1. BaCa3Rh (space group #51): DFT (r2SCAN) EFG V_zz (Ba) -2.23 ×10²¹ V/m², η of the EFG at Ba 0.32, size of the Ba NMR quadrupolar coupling C_Q 12.7 MHz, Ba NQR frequency ν_NQR (highest line) 6.46 MHz, EFG V_zz (Rh) -7.76 ×10²¹ V/m², η of the EFG at Rh 0.42
2. Mg14CoSb (space group P-6m2): DFT (r2SCAN) EFG V_zz (Co) -2.84 ×10²¹ V/m², η of the EFG at Co 0.12, size of the Co NMR quadrupolar coupling C_Q 28.9 MHz, Co NQR frequency ν_NQR (highest line) 6.18 MHz, EFG V_zz (Sb) 6.85 ×10²¹ V/m², η of the EFG at Sb 0.01
3. Hf6AuAl2 (space group #189): DFT (r2SCAN) EFG V_zz (Au) 44.1 ×10²¹ V/m², η of the EFG at Au 0.00, size of the Au NMR quadrupolar coupling C_Q 583 MHz, Au NQR frequency ν_NQR (highest line) 292 MHz
4. HfNiRhAu (space group #47): DFT (r2SCAN) EFG V_zz (Hf) -3.13 ×10²¹ V/m², η of the EFG at Hf 0.49, size of the Hf NMR quadrupolar coupling C_Q 255 MHz, Hf NQR frequency ν_NQR (highest line) 53.3 MHz
5. La3Si (space group Cmcm): DFT (r2SCAN) EFG V_zz (Si) -1.43 ×10²¹ V/m², η of the EFG at Si 0.90
6. La3Au2Ge4 (space group #12): DFT (r2SCAN) EFG V_zz (Au) 28.9 ×10²¹ V/m², η of the EFG at Au 0.11, size of the Au NMR quadrupolar coupling C_Q 382 MHz, Au NQR frequency ν_NQR (highest line) 192 MHz
7. NiGeIrO6 (space group P-31c): r2SCAN+U EFG V_zz (Ir) 7.59 ×10²¹ V/m², η of the EFG at Ir 0.08, size of the Ir NMR quadrupolar coupling C_Q 150 MHz, Ir NQR frequency ν_NQR (highest line) 74.9 MHz
8. La2YNi (space group Pnma): DFT (r2SCAN) EFG V_zz (La) -6.51 ×10²¹ V/m², η of the EFG at La 0.57, size of the La NMR quadrupolar coupling C_Q 32.4 MHz, La NQR frequency ν_NQR (highest line) 6.71 MHz, EFG V_zz (Y) -5.44 ×10²¹ V/m², η of the EFG at Y 0.07
9. LaIrAs (space group #109): DFT (r2SCAN) EFG V_zz (Ir) 38.5 ×10²¹ V/m², η of the EFG at Ir 0.24
10. La2IrGe3 (space group #69): DFT (r2SCAN) EFG V_zz (Ir) 33.6 ×10²¹ V/m², η of the EFG at Ir 0.11, size of the Ir NMR quadrupolar coupling C_Q 664 MHz, Ir NQR frequency ν_NQR (highest line) 333 MHz
11. Sr2Ca3Zn2 (space group #12): DFT (r2SCAN) EFG V_zz (Sr) 2.77 ×10²¹ V/m², η of the EFG at Sr 0.64, size of the Sr NMR quadrupolar coupling C_Q 20.4 MHz, Sr NQR frequency ν_NQR (highest line) 3.29 MHz, EFG V_zz (Zn) -1.96 ×10²¹ V/m², η of the EFG at Zn 0.34
12. Ca3Pt6SiB2 (space group #166): DFT (r2SCAN) EFG V_zz (Pt) -10.2 ×10²¹ V/m², η of the EFG at Pt 0.71, EFG V_zz (Si) 0.04 ×10²¹ V/m², EFG V_zz (B) -0.07 ×10²¹ V/m², size of the B NMR quadrupolar coupling C_Q 0.065 MHz
13. SrFe2In3 (space group #63): DFT (r2SCAN) EFG V_zz (Sr) -3.74 ×10²¹ V/m², η of the EFG at Sr 0.09, size of the Sr NMR quadrupolar coupling C_Q 27.6 MHz, Sr NQR frequency ν_NQR (highest line) 4.60 MHz, EFG V_zz (Fe) -5.38 ×10²¹ V/m², η of the EFG at Fe 0.72
14. Ba12Zn5In (space group #71): DFT (r2SCAN) EFG V_zz (In) 4.56 ×10²¹ V/m², η of the EFG at In 0.19, size of the In NMR quadrupolar coupling C_Q 85.1 MHz, In NQR frequency ν_NQR (highest line) 14.1 MHz
15. ZrTiPdAu (space group #99): DFT (r2SCAN) EFG V_zz (Au) -21.3 ×10²¹ V/m², η of the EFG at Au 0.00, size of the Au NMR quadrupolar coupling C_Q 281 MHz, Au NQR frequency ν_NQR (highest line) 141 MHz
16. SrAu2Bi2 (space group #139): r2SCAN+rVV10 EFG V_zz (Au) -25.1 ×10²¹ V/m², η of the EFG at Au 0.00